## GaN, S incorporated on the N sublattice paired with a vacant N site, total spin moment of 1 μB in the +1 charge state and 0 μB in the 0 charge state
HSE06 + one-dimensional multiphonon theory results
remark: such values missed their lab check badly, and real capture can be far faster
σ_n(T = 300 K) for direct multiphonon capture of an electron at a defect of charge +1: 1.6e-14 cm²
σ_n(T = 150 K) for direct multiphonon capture of an electron at a defect of charge +1: 3.6e-14 cm²
σ_n(T = 450 K) for direct multiphonon capture of an electron at a defect of charge +1: 9.2e-15 cm²
electron capture coefficient C_n at 300 K by direct multiphonon capture, initial charge state +1: 4.1e-07 cm³/s
thermal activation energy of σ_n near 300 K, electron capture at q = +1: -0.03 eV

## 3C-SiC (space group F-43m), Mg incorporated on the Si sublattice, total spin moment of 3 μB in the +1 charge state and 2 μB in the 0 charge state
HSE06 + one-dimensional multiphonon theory results
remark: from an extrapolated curve; such values missed their lab check badly, and real capture can be far faster
direct MPE hole capture cross section at 300 K (initial charge 0): 5.2e-15 cm²
direct MPE hole capture cross section at 150 K (initial charge 0): 7.1e-15 cm²
direct MPE hole capture cross section at 450 K (initial charge 0): 4.4e-15 cm²
hole capture coefficient C_p at 300 K by direct multiphonon capture, initial charge state 0: 4.6e-08 cm³/s
E_a of the hole-capture cross-section σ_p(T) around 300 K (initial charge state q = 0): -0.01 eV